Calculated properties

RPBE//rev-vdW-DF2 run on the reaction Ru(dmpd)2* → Ru(CH3C(CH)CHC(CH2)CH3)(dmpd)* + H* on Ru(0001) precovered with 7.5 CO per nm², 1.59 nm² cell, dmpd: 2,4-dimethylpentadienyl finished: transition-state energy relative to that on the clean surface, both referenced to the gas phase = 2.38 eV
r2SCAN+rVV10//rev-vdW-DF2 run on reaction Rh(acac)(cod)* → Rh(CH3C(O)CHC(CH2)O)(cod)* + H* on Rh(211) precovered with 4.5 Si per nm², 1.78 nm² cell, acac: acetylacetonate, cod: 1,5-cyclooctadiene (remark: the same calculation in rev-vdW-DF2 missed its lab check on clean surfaces' barriers; the clean surface was searched harder than the layer; the slab's lower magnetic state isn't used; it binds differently on the clean surface) finished: transition-state energy relative to that on the clean surface, both referenced to the gas phase = 0.59 eV
rev-vdW-DF2 run on reaction N2H4* → 2 NH2* on Ir(111) precovered with 1.9 hfac per nm², 1.61 nm² cell, hfac: hexafluoroacetylacetonate (remark: this method missed its lab check on clean surfaces' barriers; the barrier may be too low, as DFT didn't follow the whole path; the clean surface's cell may differ in width) finished: transition-state energy relative to that on the clean surface, both referenced to the gas phase = -0.33 eV
rev-vdW-DF2 run on reaction Mo(PhEt)2* → Mo(cyclo[C(CHCH3)CHCHCHCHCH])(PhEt)* + H* on Mo(110) precovered with 9.1 CO per nm², 1.75 nm² cell, PhEt: ethylbenzene (remark: this method missed its lab check on clean surfaces' barriers; it binds differently on the clean surface) finished: transition-state energy relative to that on the clean surface, both referenced to the gas phase = 0.42 eV